{"compound": "GaBaTeO₆", "space_group": "P3̄1c", "method": "r2SCAN", "F_vib including zero-point energy at 50 K [meV per atom]": 61, "F_vib including zero-point energy at 100 K [meV per atom]": 58, "F_vib including zero-point energy at 200 K [meV per atom]": 46, "F_vib including zero-point energy at 298 K [meV per atom]": 26, "F_vib including zero-point energy at 600 K [meV per atom]": -72, "F_vib including zero-point energy at 1000 K [meV per atom]": -258}
{"compound": "InSnTe", "space_group": "R-3m", "method": "r2SCAN+rVV10", "remark": "Its ground state's k-mesh showed a far wider gap than its calculated bands have, so these runs had an insulator's smearing and k-points, and their numbers may be far off", "F_vib including zero-point energy at 50 K [meV per atom]": 18, "F_vib including zero-point energy at 100 K [meV per atom]": 10, "F_vib including zero-point energy at 200 K [meV per atom]": -21, "F_vib including zero-point energy at 298 K [meV per atom]": -63, "F_vib including zero-point energy at 600 K [meV per atom]": -237, "F_vib including zero-point energy at 1000 K [meV per atom]": -528}